Calculated properties

- CdZn6O7 (C2), neutral O vacancy (site 3 of 4), 28-atom cell: PBEsol calculated widest gap in the density of states around EF 1.289 eV, calculated E_LUMO − E_HOMO 1.289 eV